formula  symmetry  system  theory  calculated Eg [eV]
tetragonal Cd3ScLuLa  I4/mmm, no. 139  at the lattice parameters of LaLuScAg3  HISS  0.00
monoclinic SbScS2Te  Cm, no. 8  -  PBE0  1.99
cubic Cr4MnCaSe8  F-43m, no. 216  uniaxially strained by +1% along [111]  HSE06  1.31
monoclinic Be2Ge2P3Bi  C2, no. 5  -  r2SCAN  0.40
rhombohedral TiSiC2  R3m, no. 160  biaxial ε∥ = +1%, (0001) plane  r2SCAN  1.34
orthorhombic GaAgY2  Amm2, no. 38  -  HSE06  0.00
cubic In2Lu6O  Fm-3m, no. 225  at the lattice parameters of Y6In2O  r2SCAN  0.00
RbKAuAs  Ama2  -  r2SCAN+D4  1.28
rhombohedral RhRbSe2  R3m, no. 160  -  r2SCAN  1.06
tetragonal ScGeSb  P4/nmm, no. 129  -  vdW-DF-cx  0.00
tetragonal ZnFr2F5  P4/mmm, no. 123  uniaxially strained by +1% along [110]  r2SCAN+SOC  0.00
Al2PSb  P-4m2  +2% biaxial strain in the (110) plane, other dimensions held  PBEsol+D3  0.53
orthorhombic ordered In0.75Ga0.25As0.75Sb0.25  Pmm2, no. 25  at the lattice parameters of In3GaP3Sb  r2SCAN  0.18
MgAg5  F-43m  -  HSE06  0.00
hexagonal CdCuLu  P6_3/mmc, no. 194  -  PBEsol  0.00
tetragonal NiTl2Br5  I4mm, no. 107  -  PBEsol+DMFT  0.34
tetragonal GaMg2AgTe4  I-42m, no. 121  -  GW (G0W0 from r2SCAN)  2.49
rhombohedral CdCN2  R-3m, no. 166  -  HSE03  3.40
cubic InPdNiSc  F-43m, no. 216  -  optB88-vdW  0.00
tetragonal Ga2SbBi  I-42d, no. 122  at the lattice parameters of Al2SbBi  HSE06  0.00
tetragonal GaAg2BO4  I-4, no. 82  -  HSE06  2.07
Ga3AlP4  Amm2  on the lattice of Ga3AlAs4  DD-RSH-CAM  1.97
cubic HfCd6O8  Fm-3m, no. 225  -  HSE06  1.56
MgZnTe2  P-4m2  -  HSE06  2.49